Computed values

Calculations on an O atom (bonded to 4 In; 2.89 Å from the defect) at an O vacancy (charge +2; the missing O was bonded to 3 In; nearest metals In at 2.2 Å, In at 2.4 Å, In at 2.7 Å, Zn at 2.9 Å and In at 3.4 Å) in a-In-Zn-O (cation ratio In:Zn = 5:1) with LAK on r2SCAN geometries (remark: such values missed their lab check; a learned potential made the glass) yield a C_Q(¹⁷O) of 2.79 MHz. With PBEsol, we obtain for the band of the O-H stretch of OH bonded to Si (one mode per cell) at the reacting site after the step O-H* + SiMe3(NMe2) → O-SiMe3* + HNMe2 on α-cristobalite SiO<sub>2</sub>(101) with a single-silanol density of 4.9 nm⁻² (1.6 nm² supercell) (remark: not checked against measurements; the product may have lower forms; rough, from few k-points) an IR band intensity per simulation cell (sum over both field directions parallel to the surface) of 89 km/mol. Calculations on N-for-Si substitution near the SiO<sub>2</sub>/Si(001) interface (8.9 Å into the Si from interface 1, at a site bonded to 4 Si, Fermi level at the VBM of Si, against N2 molecules and Si) with HISS (remark: one site in one model; not checked against measurements) yield a ΔE<sub>f</sub>, charge state +1 of 1.16 eV, a ΔE<sub>f</sub>, charge state 0 of 1.67 eV and a ΔE<sub>f</sub>, charge state -1 of 2.91 eV. Calculations on a surface N atom (bonded to 2 H and Si, and to Ga of the adsorbate; donating 2 H bonds to N; 0.1 Å above the adsorbate-free surface's top heavy atom) beside intact adsorbed GaMe3 on β-Si3N4(10-10) with 4.5 NH2 and 4.5 NH per nm² (coverage 0.76 per nm²) with PBEsol ΔSCF on r2SCAN+rVV10 geometries (remark: its lab check passed, but had no case like this) yield a N 1s core-level binding energy (CLBE, from the surface's pre-adsorption vacuum level, aligned to one measured peak) of 402.57 eV and a XPS chemical shift of N 1s from the substrate component of 1.10 eV. With HISS, we obtain for the H–S complex (H<sub>i</sub>–S<sub>O</sub>) in baddeleyite-type HfO<sub>2</sub> (at the O site with 3 Hf neighbors (average distance 2.08 Å), spin moment 0 μB in the +1 charge state and 1 μB in the 0 charge state) (remark: one charge is never the lowest (negative U)) a mass-weighted structural difference ΔQ = (Σ m<sub>i</sub> ΔR_i²)^½ between charge states +1 and 0 of 2.52 amu^½ Å and a largest atom displacement on changing charge state, +1/0 of 0.20 angstrom. Calculations on a Nb dopant on a Mg site in rock-salt MgO (charge +1, spin 1, about D4h symmetry, nucleus: O with 6 Mg at 2.07 to 2.11 Å, 4.71 Å from the atom with the most spin, mean of 8 alike) with r2SCAN on HSE06 geometries (remark: in a test radical the isotropic part was over 25% off the all-electron value) yield an a<sub>iso</sub>(¹⁷O) of -0.42 MHz and an electron–nuclear dipolar coupling constant T for ¹⁷O (A∥ = A<sub>iso</sub> + 2T) of -0.15 MHz. With r2SCAN+rVV10, we obtain for one H2O molecule in amorphous-phase Hf<sub>2</sub>Si<sub>2</sub>O<sub>5</sub>N<sub>2</sub> (at one cell's bottleneck, in a ring of 3 Hf, 2 Si, 1 N and 4 O atoms, centred 1.84 Å from the nearest atom of the undisturbed glass, closest contact H to O 1.45 Å) (remark: a learned potential made the glass; for the intact gas, which may also react with the glass) a jump length across the barrier of 3.4 angstrom, a Δr<sub>max</sub> of the glass atoms (initial to final state of the jump) of 0.7 angstrom, a single-hop migration barrier from the shallower site (coarser settings) of 1.01 eV and a migration energy E<sub>m</sub> for that individual jump from its deeper side, computed with coarser settings of 1.36 eV. Calculations on a single O atom inserted into amorphous Ta<sub>50</sub>N<sub>32</sub>O<sub>18</sub> (mean over configurations, site fraction ½ on the most stable site, ideal triplet O<sub>2</sub> gas reservoir) with RPBE on rescaled r2SCAN geometries (remark: not checked against measurements; the glass itself settled at a site, which makes this unsure; a most stable site has a host atom moved to another place, and a lower one may have been missed; a learned potential made the glass) yield a decimal logarithm of the gas-phase pressure in bar at 25 °C of -112.5, a decimal logarithm of the gas-phase pressure in bar at 100 °C of -87.9 and a decimal logarithm of the gas-phase pressure in bar at 400 °C of -44.5. With PBEsol, we obtain for the band of the antisymmetric N-H stretch of hydrogen-bonded NH2 bonded to Al (2 modes per cell) at the reacting site after the step N-H* + N-Hf(NH2)3* → (N)2Hf(NH2)2* + NH3 (earlier: HfCl4 binds at N-H and loses Cl as HCl, then NH3 replaces the grafted group's Cl with NH2, releasing HCl (three times)) on NH<sub>2</sub>/H-terminated AlN(10-10) (one NH<sub>2</sub> on each surface Al, one H on each surface N) (0.9 nm² supercell) (remark: the product may have lower forms) an intensity-weighted harmonic frequency ΣI_iω_i/ΣI_i of 3488 1/cm. With r2SCAN+rVV10, we obtain for Hf(NMe2)4 adsorbed on fluorinated anatase TiO2(001), with 4.7 terminal F per nm² (coverage 0.78 per nm², reacted: split into HfC6H18N3 (on F, O and Ti) and C2H6N (on Ti), 1 Hf-N bond opened) (remark: not checked against measurements; the real surface's reconstruction is left out; other products may be lower) an energy change on reactive adsorption of the gas-phase molecule (negative if exothermic) of -3.56 eV. With RPBE ΔSCF on r2SCAN+rVV10 geometries, we obtain for a C atom (in C4H11NSi; bonded to 3 H and C) of reacted SiH3(NEt2) (split into C4H11NSi (on Mo) and 2 × H (on Mo)) on pristine Mo(110) (surface coverage 0.89 nm⁻²) (remark: its lab check passed, but had no case like this; other products may be lower; the hole is probably overscreened in this small cell; a charge-transfer final state, so the main line may lie higher) a C 1s core-level binding energy relative to E<sub>F</sub> (calibrated against one experimental peak) of 285.62 eV. Calculations on Bi on Ge's site next to interstitial H in diamond-cubic Ge (Fd-3m) (in its lowest form at each charge) with r2SCAN yield a lowest eigenvalue of the elastic dipole tensor in charge state 0 (positive for lattice expansion) of 7.9 eV, an intermediate eigenvalue of the elastic dipole tensor in charge state 0 (positive for lattice expansion) of 7.9 eV and a highest principal component of the elastic dipole tensor, P<sub>max</sub> (charge state 0, positive for expansion of the host) of 10.6 eV. Calculations on a Cl atom (in Cl5Si2; bonded to Si, and to Cu of the surface; Cl-Si 2.09 Å, Cl-surface Cu 2.60 Å) of reacted Si2Cl6 (split into Cl5Si2 (on Cu) and Cl (on Cu)) on pristine Cu(100) (surface coverage 0.99 nm⁻²) with r2SCAN on r2SCAN+rVV10 geometries (remark: other products may be lower) yield a ground-state Bader charge of Cl of -0.73 e, a Bader atomic charge q(Cl) in the core-hole final state, hole charge counted of -0.09 e and a Bader electrons gained by the adsorbate upon core-hole creation (overestimates the charge transfer) of 0.53. Calculations on Ca migration by the vacancy mechanism in Ru2Al3 (I4/mmm) (on Ru's site, paired with a vacancy of Ru, rich limits set by the pure elements or spontaneous vacancies, ignoring other compounds) with PBEsol on r2SCAN geometries (remark: the same calculation in r2SCAN missed its lab check; diffusion in real samples may be far faster) yield a diffusion activation energy at the equilibrium vacancy concentration under Ru-rich conditions of 4.78 eV and a diffusion activation energy at the equilibrium vacancy concentration under Al-rich conditions of 3.10 eV. With ωB97M-V/SMD//B3LYP-D4, we obtain for aqueous Si-O scission with the H<sub>3</sub>PO<sub>4</sub>/H<sub>3</sub>O⁺ pair as the etchant (Si(OSiH<sub>3</sub>)<sub>2</sub>(OH)-OH cluster for SiO<sub>2</sub>) (3 more waters included explicitly, 1 mol dm⁻³ etchant with its components already associated, proceeds associatively) (remark: this method missed its lab check) a Gibbs free energy of association of the separated reactants into the reactant complex at 25 °C of 29.6 kJ/mol, a Gibbs free energy of the first transition state (Si-O bond formation) relative to the separated reactants at 25 °C of 68.7 kJ/mol, a ΔG of the first intermediate (adduct) vs. separated reactants at 25 °C of 49.0 kJ/mol, a ΔG(separated reactants → adduct Int2) at 25 °C of 58.0 kJ/mol, a ΔG‡(TS2) with respect to the separated reactants for Si–O bond scission at 25 °C of 58.9 kJ/mol and a free energy of the product complex with respect to the isolated reactants at 25 °C of 17.0 kJ/mol. With HSE06, we obtain for Cl on O's site in cubic Y2O3 (Ia-3) (charge -1, spin 1, about C1 symmetry, nucleus: Cl with 4 Y at 2.54 to 2.75 Å and 2 O at 2.90 Å, part of the defect, 2.66 Å from the atom with the most spin) an eQV_zz/h for ³⁵Cl of -4.78 MHz, an EFG asymmetry parameter η of 0.88, a ∫(ρ↑ − ρ↓) dV over the atom's Voronoi cell of 0.013 electrons, a s-projected spin magnetization within the atom's PAW sphere of 0.001 electrons, a p contribution to the site's PAW-sphere spin magnetisation of 0.002 electrons and a d-orbital spin population in the atom's PAW sphere of 0.002 electrons. Calculations on the C–C complex (C<sub>O</sub>–C<sub>O</sub>) in alpha-Al<sub>2</sub>O<sub>3</sub> (R-3c, No. 167) (charge -1, spin 1/2, about C1 symmetry, nucleus: O with 4 Al at 1.87 to 1.93 Å, 2.81 Å from the atom with the most spin) with HSE06 yield an a<sub>iso</sub>(¹⁷O) of -11.2 MHz, an electron–nuclear dipolar coupling constant T for ¹⁷O (A∥ = A<sub>iso</sub> + 2T) of -2.55 MHz, a ¹⁷O quadrupolar coupling constant C<sub>Q</sub> of 2.22 MHz, an EFG asymmetry parameter η of 0.89, a ∫(ρ↑ − ρ↓) dV over the atom's Voronoi cell of 0.016 electrons and a s-projected spin magnetization within the atom's PAW sphere of 0.001 electrons. With RPBE at r2SCAN's lattice, we obtain for Mg on Si's site next to Ti on Si's site in 4H-SiC (P63mc) (4H polytype, charge 0, C1 symmetry, local vibrational mode: the highest of 4, mostly of atoms other than the defect's Mg, in a phonon gap) (remark: its lab check passed, but had no case like this; the ground state's spin is unsure) a harmonic vibrational wavenumber of 672 1/cm. With HSE06, we obtain for an O vacancy near the interface of m-HfO<sub>2</sub>(001) on a-SiO<sub>2</sub> (0.5 Å into the monoclinic HfO2 from interface 2, total charge 0, reaction: the O vacancy + H2 → 2 H on its cations) (remark: one path at one site in one model; not checked against measurements) a reverse reaction barrier of 2.41 eV. With ωB97M-V//ωB97X-D3(BJ), we obtain for the gas-phase protolysis Ru(CH2CHCH2)2(cod) + HCl → Ru(CH2CHCH2)(cod)Cl + CH3CHCH2 (cod: 1,5-cyclooctadiene) (remark: this method missed its lab check on transition metals' reaction enthalpies) an enthalpy of reaction at 298 K of -7.5 kJ/mol, a Gibbs free energy of reaction at 100 °C and 1 bar of -34.1 kJ/mol, a Gibbs free energy of reaction at 200 °C and 1 bar of -40.6 kJ/mol, a Gibbs free energy of reaction at 300 °C and 1 bar of -46.9 kJ/mol and a Gibbs free energy of reaction at 400 °C and 1 bar of -53.0 kJ/mol. With harmonic transition-state theory on optB88-vdW//rev-vdW-DF2, we obtain for Ir(CH<sub>2</sub>CHCH<sub>2</sub>)(CO)<sub>3</sub>* → Ir(CH<sub>2</sub>CHCH)(CO)<sub>3</sub>* + H* on Ir(111) precovered with 5.6 NH/nm² (1.61 nm² surface supercell) (remark: the same calculation in rev-vdW-DF2 missed its lab check on clean surfaces' barriers; the layer has a lower arrangement that the search missed; the barrier may be far too high, as the path may not begin at the reactant's lowest pose; the layer rearranges into a higher form than its reference, and a lower one may exist; the search may have missed a lower arrangement of the layer; may be too fast, as any rise to the separated fragments isn't counted) a log10(reaction probability per collision from the gas) at 300 °C, site blocking by the layer ignored of 0.0. Calculations on a Ga atom (bonded to 4 O; 3.50 Å from the defect) at an O vacancy holding two H (charge +2; as one H on metal and a hydroxyl; the missing O was bonded to 1 In and 2 Ga; nearest metals Ga at 1.9 Å, In at 2.1 Å, Ga at 2.5 Å, In at 3.1 Å and Ga at 3.5 Å) in amorphous In-Ga-Zn oxide (In:Ga:Zn = 2:3:1) with r2SCAN (remark: not checked against measurements; a learned potential made the glass; without the cell's charged background, about 0.2 eV higher per unit of positive charge; with the core hole its sign may differ) yield an initial-state ΔBE(Ga 1s) vs. the Ga mean in the defect-free film of -0.08 eV and an initial-state chemical shift of the Ga 1s XPS binding energy from the same atom's defect-free value of 0.02 eV. Calculations on a Ga vacancy near the interface of Si3N4 on the polar faces of Al0.25Ga0.75N (0.7 Å into the Al0.25Ga0.75N from interface 1, the metal face, (0001), of Al0.25Ga0.75N against Si3N4, at a site bonded to 4 N) with HSE06 (remark: one site in one model) yield a total spin magnetic moment (q = -2) of 1 μB, a nearest N–N spacing across the vacancy for q = -2 of 3.19 angstrom and a maximum Hirshfeld spin moment on a single atom (N), charge state -2 of 0.72 μB. With PBEsol on HSE06 geometries, we obtain for the vacancy–Si complex (V<sub>Ge</sub>–Si<sub>Ge</sub>) in rutile GeO<sub>2</sub> (charge -2, spin 1, about C1 symmetry, nucleus: O with 1 Si at 1.80 Å and 1 Ge at 1.93 Å, 4.16 Å from the atom with the most spin) an a<sub>iso</sub>(¹⁷O) of -14.3 MHz, an electron–nuclear dipolar coupling constant T for ¹⁷O (A∥ = A<sub>iso</sub> + 2T) of -48.5 MHz and a ∫(ρ↑ − ρ↓) dV over the atom's Voronoi cell of 0.638 electrons.